Compound & Theory & Bulk modulus B [GPa] \\
\hline
cubic cesium germanium trichloride & AM05 & 28 \\